Calculated properties

Calculations on Br10 Cs4 Ge3 (I4/mmm) with r²SCAN+rVV10 yield a mean atoms-in-molecules (AIM) basin volume for Cs of 39.2 Å³, a mean atoms-in-molecules (AIM) basin volume for Ge of 16.8 Å³ and a mean atoms-in-molecules (AIM) basin volume for Br of 37.8 Å³.
With r²SCAN+rVV10, we obtain for Cl8 Cs3 Hg2 Rb1 (P-3m1) a mean atoms-in-molecules (AIM) basin volume for Cs of 42.6 Å³, a mean atoms-in-molecules (AIM) basin volume for Rb of 24.9 Å³, a mean atoms-in-molecules (AIM) basin volume for Hg of 25.3 Å³ and a mean atoms-in-molecules (AIM) basin volume for Cl of 37.3 Å³.
Calculations on H6 O6 Pt1 Rb2 (R-3) with r2SCAN meta-GGA yield a mean atoms-in-molecules (AIM) basin volume for Rb of 23.7 Å³, a mean atoms-in-molecules (AIM) basin volume for Pt of 12.7 Å³, a mean atoms-in-molecules (AIM) basin volume for O of 15.2 Å³ and a mean atoms-in-molecules (AIM) basin volume for H of 2.2 Å³.
Calculations on Fe1 O9 Se3 (Cc) with r²SCAN+U yield a mean atoms-in-molecules (AIM) basin volume for Fe of 9.5 Å³, a mean atoms-in-molecules (AIM) basin volume for Se of 11.4 Å³ and a mean atoms-in-molecules (AIM) basin volume for O of 16.5 Å³.
With r²SCAN+rVV10, we obtain for Ag1 Cl6 Na1 Ti1 (P312) a mean atoms-in-molecules (AIM) basin volume for Na of 9.5 Å³, a mean atoms-in-molecules (AIM) basin volume for Ag of 19.0 Å³, a mean atoms-in-molecules (AIM) basin volume for Ti of 8.3 Å³ and a mean atoms-in-molecules (AIM) basin volume for Cl of 29.7 Å³.
Calculations on Bi1 Sb1 Zr6 (Pm-3) with r2SCAN meta-GGA yield a mean atoms-in-molecules (AIM) basin volume for Zr of 19.7 Å³, a mean atoms-in-molecules (AIM) basin volume for Bi of 31.1 Å³ and a mean atoms-in-molecules (AIM) basin volume for Sb of 31.0 Å³.
Calculations on C15 Cr5 Y12 (P-62m) with r2SCAN meta-GGA yield a mean atoms-in-molecules (AIM) basin volume for Y of 14.8 Å³, a mean atoms-in-molecules (AIM) basin volume for Cr of 15.0 Å³ and a mean atoms-in-molecules (AIM) basin volume for C of 15.6 Å³.
Calculations on C9H6Br2Cl2N4O2 (P-1) with r²SCAN+rVV10 yield a mean atoms-in-molecules (AIM) basin volume for C of 7.8 Å³, a mean atoms-in-molecules (AIM) basin volume for H of 3.5 Å³, a mean atoms-in-molecules (AIM) basin volume for O of 19.0 Å³, a mean atoms-in-molecules (AIM) basin volume for N of 14.9 Å³, a mean atoms-in-molecules (AIM) basin volume for Br of 33.4 Å³ and a mean atoms-in-molecules (AIM) basin volume for Cl of 26.9 Å³.
Calculations on Hg2 Sn2 Sr1 (C2/m) with r2SCAN meta-GGA yield a mean atoms-in-molecules (AIM) basin volume for Sr of 20.9 Å³, a mean atoms-in-molecules (AIM) basin volume for Hg of 30.5 Å³ and a mean atoms-in-molecules (AIM) basin volume for Sn of 29.9 Å³.
With r2SCAN meta-GGA, we obtain for ZrTiCuZn (Pma2) a mean atoms-in-molecules (AIM) basin volume for Zr of 16.4 Å³, a mean atoms-in-molecules (AIM) basin volume for Ti of 11.6 Å³, a mean atoms-in-molecules (AIM) basin volume for Cu of 18.2 Å³ and a mean atoms-in-molecules (AIM) basin volume for Zn of 19.1 Å³.
Calculations on Nb1 S4 Sc1 (C2/m) with r²SCAN+rVV10 yield a mean atoms-in-molecules (AIM) basin volume for Sc of 9.8 Å³, a mean atoms-in-molecules (AIM) basin volume for Nb of 11.8 Å³ and a mean atoms-in-molecules (AIM) basin volume for S of 26.2 Å³.
With r²SCAN+U, we obtain for Li4V5O10 (P1) a mean atoms-in-molecules (AIM) basin volume for Li of 2.9 Å³, a mean atoms-in-molecules (AIM) basin volume for V of 7.6 Å³ and a mean atoms-in-molecules (AIM) basin volume for O of 12.9 Å³.